Calculated properties

With RPBE//r2SCAN+rVV10, we obtain for the reaction GeH4(g) → GeH3* + H* (dissociative adsorption) at the two atoms of one dimer (bare Ge and bare Ge) on clean Ge(001)-2×1, strained by +1.5% in its plane (2.64 nm² cell) (remark: not checked against measurements) an adsorption energy before reaction (negative if bound) of 0.17 eV and a reaction energy relative to the separated reactants of -0.97 eV.